Computed values

Within GW (G0W0 from PBE), TaScCaBaO6 [F-43m] is found to have a calculated band gap of 4.9 eV.

Fe2Nb2Sc2SiGe3 [Cm] was studied in HSE06 (remark: doubtful: it includes the strain energy of another functional's geometry), where its formation energy equals -0.3 eV/atom.